We ran GGA-PBEsol on the Σ3(552)/(112)[1-10] asymmetric tilt boundary of body-centered cubic iron (remark: not checked against measurements; the boundary has opposed moments; the cleaved cell has opposed moments) and found that its work of separation is 4.79 J/m².

We ran ωB97M-V//ωB97X-D3(BJ) on the gas-phase dissociative electron attachment e⁻ + GeMe3(OH) → GeMe3 + OH⁻ (remark: not checked against measurements) and found that its thermochemical threshold energy at 0 K is 2.84 eV.

When diffusion of the pair of substitutional Al and a vacancy on Ti sites along the Σ3 (112)[1-10] symmetric tilt grain boundary in rock-salt TiN is calculated with r²SCAN (remark: not checked against measurements), the segregation energy from the same defect in bulk TiN (negative if bound) is -0.56 eV.

When gaseous Hf(NMe2)4(NCMe) (NCMe: acetonitrile) is calculated with PBE0-D3(BJ), the dipole moment is 6.90 D, the HOMO energy is -5.02 eV, the calculated HOMO-LUMO gap is 4.31 eV, the zero-point energy is 973.7 kJ/mol, the standard entropy at 298 K is 727 J/(mol K) and the harmonic wavenumber of the strongest infrared band is 2939 cm-1.

We ran r²SCAN on the O interstitial (O_i) in B3 aluminium arsenide and found that its distance from the O atom to its nearest neighbour, Al (charge 0) is 1.71 Å and its distance from the O atom to its nearest neighbour, Al (charge -2) is 1.97 Å.

We ran LAK on r2SCAN geometries on a Ga atom (bonded to 5 O; 3.61 Å from the defect) at interstitial H (charge +1; as a hydroxyl; nearest metals Ga at 2.5 Å, In at 2.7 Å, Zn at 3.0 Å, In at 3.2 Å and Ga at 3.6 Å) in a-InGaZnO4 (cooling rate 270 K/ps) (remark: such values missed their lab check; a learned potential made the glass; the sign means little, as η is near 1) and found that its quadrupole coupling C_Q of ⁷¹Ga is 7.5 MHz.

We ran r2SCAN+rVV10 on the 6-cation-layer free-standing (100) slab of C2/m θ-Al2O3 (indexed on a 11.8 × 2.9 × 5.6 Å cell, 2×1 cell, with 2 × (O replaced by NH) on each face per 33 Å² cell) (remark: not checked against measurements; sensitive to the arrangement of H; the k-mesh can miss a band edge) and found that its electron affinity (from the bulk band edge, mean of both faces) is 0.25 eV.

When a neutral Ge atom on Si's site in clean Si(001)-2×1, calculated in a cell of four dimers (1.18 nm² cell) is calculated with r2SCAN+rVV10, the Hirshfeld charge of the Ge atom (in the top atomic layer) is -0.06 e, the Hirshfeld charge of the Ge atom (in the second atomic layer) is -0.01 e, the Hirshfeld charge of the Ge atom (in the third atomic layer (between the dimer rows)) is 0.00 e, the Hirshfeld charge of the Ge atom (in the third atomic layer (under a dimer row)) is -0.01 e, the Hirshfeld charge of the Ge atom (in the fourth atomic layer (between the dimer rows)) is -0.01 e and the Hirshfeld charge of the Ge atom (in the fourth atomic layer (under a dimer row)) is -0.03 e.